| Compound | Space group | Case | Functional | Electronic density of states near the Fermi level (within about 0.4 eV) [states/eV per atom] |
|---|---|---|---|---|
| tetragonal strontium disilicide | - | neutral V_Sr defect, 30 atoms per supercell | r2SCAN+rVV10 | 0.344 |
| ordered Nb3Al0.5Ga0.5 | Pm-3 | - | AM05 | 1.264 |
| hafnium zirconium titanium nitride (HfZrTiN3) | P3m1 | neutral Ti_Hf defect, 24 atoms per supercell | r2SCAN+SOC | 0.362 |
| NbWAl6 intermetallic | P4/mmm | - | WC | 0.438 |